First-principles data

HSE06@PBE predicts that the (101̄1) surface of C in R3̄ (d_slab = 10.2 Å, hydrogen termination) has an ionization potential of 4.6 eV. RPBE gives a two-dimensional structure of CdI2-type SnSe₂ (4 layers thick) an ionization potential of 5.8 eV. DFT (r2SCAN) gives the (100) surface of magnesium lead oxide (MgPbO₂) in P4/nmm (t_film = 9.6 Å) an ionization potential of 5.1 eV. r2SCAN+D3(BJ) predicts that a two-dimensional structure of CdI2-type MgBr₂ in P3̄m1 (1L nanosheet) has an ionization potential of 7.7 eV.